We ran HSE06-D3(BJ)//r2SCAN+rVV10 on the reaction O-Al(iBu)2* + H2O → O-Al(iBu)(OH)* + isobutane (co-reactant's ligand exchange; following O-H* + Al(iBu)3 → O-Al(iBu)2* + isobutane; the grafted Al is bonded to one O and one OH of the surface) on hydroxylated α-Al2O3(0001), with 15.3 bridging OH per nm² (1.37 nm² cell) and found that its vacuum-aligned lowest empty level of the slab after reaction and purge of any gaseous product is -0.96 eV.
We ran DD-PBE0 on HSE06 geometries on the titanium–vacancy complex (TiHf–VO) in hafnon (HfSiO4) (charge +1, spin 1/2, about Cs symmetry, nucleus: Ti with 7 O at 2.02 to 2.50 Å, part of the defect and with the most spin) (remark: transition-metal guests' couplings missed their lab check; the orbital term is left out, and may be large) and found that its axial component of the ⁴⁷Ti hyperfine tensor, (A∥ − a_iso)/2 is 16.9 MHz.
We ran r2SCAN+rVV10 on the reaction AlMe2(OiPr) → AlMe(OiPr)* + Me* (dissociative adsorption) on bare Ta(110) surface (1.23 nm² supercell) (remark: not checked against measurements) and found that its pre-reaction adsorption energy, negative when bound is -2.99 eV, its energy of reaction, from isolated reactants to product is -3.69 eV and its E(product, best site found) − E(separated reactants) is -3.84 eV.
When Al on Ga's site next to Cd on Ga's site in wurtzite GaN [P63mc] (charge 0, spin 1/2, about Cs symmetry, nucleus: Ga with 4 N at 1.94 to 1.95 Å, 3.52 Å from the atom with the most spin) is calculated with PBEsol on HSE06 geometries, the CQ(⁶⁹Ga) is -0.79 MHz and the local spin population from Voronoi analysis is -0.001 electrons.